HSE06 on r2SCAN+rVV10 geometries predicts that perovskite-phase SrTiO3 with La occupying 6 of the Sr sites and Al occupying 6 of the Ti sites in 8 formula units (1 SQS cell, stress = 0) (remark: not checked against measurements) has a relative energy ΔE referenced to 0.25 perovskite SrTiO3 and 0.75 perovskite LaAlO3 of 44.9 meV per formula unit.